Within GGA-PBEsol, an Ir-on-Al substitution in chalcopyrite AlAgS2 (site fraction 1/8) is found to have a substitution energy of 4.50 eV. A Sc-on-Ta substitution in tetragonal Ta-W compound TaW (space group P4/nmm) (site fraction 1/16) was studied in GGA-PBEsol, where its substitution energy equals 1.24 eV. Within GAM, a Zn-on-Al substitution in cubic Nb-Pt-Al compound Nb6PtAl (space group Pm-3) (site fraction 1/4) is found to have a substitution energy of 0.96 eV. Within r²SCAN+rVV10, a Sb-on-As substitution in orthorhombic Ga4NPAs2 (space group Amm2) (site fraction 1/8) is found to have a substitution energy of 1.13 eV. Within PET-OMAD-S (machine-learned potential), a Zr-on-Ta substitution in tetragonal TaSiC2 (space group P-4m2) (site fraction 1/8) is found to have a substitution energy of -0.50 eV. Within PET-OMat-S (machine-learned potential), Ti substituting for Nb in 1T-NbTe2 (space group P-3m1) (1 in 9) (remark: doubtful: it includes the strain energy of another functional's geometry) is found to have a substitution energy of -0.79 eV. Within PET-OMAD-S (machine-learned potential), a Zn-on-Ga substitution in rhombohedral Sc-Pd-Au-Ga compound Sc4PdAu2Ga (space group R-3m) (site fraction 1/4) is found to have a substitution energy of 0.41 eV. Within PET-OMat-S (machine-learned potential), a Mg-on-Na substitution in cubic NaRb2AsF6 (space group Fm-3m) (site fraction 1/4) is found to have a substitution energy of -0.29 eV. A Hf-on-Zr substitution (site 4 of 4) in trigonal Zr5Te6 (zirconium telluride) (space group P-3m1) (site fraction 1/15) was studied in PET-OMat-S (machine-learned potential), where its substitution energy equals 0.45 eV. Within HSE, a vanadium-on-Nb substitution (8-fold site) in tetragonal Nb-Mo-Cr compound Nb4Mo3Cr (space group P4/mmm) (site fraction 1/16) is found to have a substitution energy of 0.18 eV. Si substituting for C (6-fold site) in Al8C3N4 (space group R-3m) (1 in 9) was studied in optPBE-vdW (remark: doubtful: it includes the strain energy of another functional's geometry), where its substitution energy equals 3.03 eV. Within GGA-PBEsol, Ge substituting for As (6-fold site) in WAs2 (space group C2/m) (1 in 24) is found to have a substitution energy of -0.14 eV.